DFT results

Formula, System, Theory, Remark, "Log10 of the net rate per site in s⁻¹, ignoring competing reactions (150 °C)", "Log10 of the net rate per site in s⁻¹, ignoring competing reactions (250 °C)", "Log10 of the net rate per site in s⁻¹, ignoring competing reactions (350 °C)", "Log10 of the net rate per site in s⁻¹, ignoring competing reactions (450 °C)"
clean (111) surface of copper, "reaction SiMe2(nBu)(NMe2) → SiMe2(nBu)* + NMe2* (SiMe2(nBu)(NMe2) = butyl(dimethylamino)dimethylsilane), supercell area 1.48 nm², p_gas = 10 Pa", transition-state theory on r2SCAN+rVV10, "this method missed its lab check on sticking probabilities; the product can fall back, so it assumes a further step that takes 1 s; with estimated vibrations", -9.9, -8.6, -9.4, -10.4